Compound & Space group & Theory & Remark & Enthalpy of mixing ΔH$_{mix}$ from the R$\bar{3}$ end members RbNbCl$_{6}$ and RbNbI$_{6}$ [meV/atom] \\
\hline
NbRbI$_{5}$Cl & P1, #1 & DFT-HSE06 & doubtful: it includes the strain energy of another functional's geometry & 6.007 \\